When orthorhombic ordered Ca0.5Sr0.5ZrO3 [Amm2] is calculated with rigid-ion Morse (force field), the mean atomic volume is 14.3 Å3/atom.